Computed values

The etch step (*Ge)SiCl3 → *GeCl + SiCl2(g) (SiCl2 leaving; once the site has reacted with 2 Cl2; Ge in place of two of the site's Si neighbours) on mono-Cl-terminated Si(100)-(2×1) (one Cl bonded to each dimer atom) (1.18 nm² surface cell) was studied in r2SCAN+rVV10 (remark: not checked against measurements; includes the strain of a crowded layer), where its ΔE to the adsorbed final state, prior to desorption equals 1.05 eV.

The reaction RuO4 → RuO3* + O* at a full inhibitor layer of pyrrole (bound by pyrrole → C4H4N* + ½ H2; 4.0 per nm²), less one molecule per cell, on clean (111) surface of copper (1.48 nm² slab cell, gas phase at 10 Pa) was studied in transition-state theory on optB88-vdW//r2SCAN+rVV10 (remark: not checked against measurements; a structure isn't fully relaxed; with estimated vibrations), where its log10 of the backward rate constant (s⁻¹) at 250 °C equals 8.9.